First-principles data

Q: What does HSE06 hybrid DFT give for the (0001) surface of CaMg2Sb2 in P-3m1 (ending in Mg over Sb, from the bulk band edges)?
A: The CBM depth below vacuum is 2.5 eV.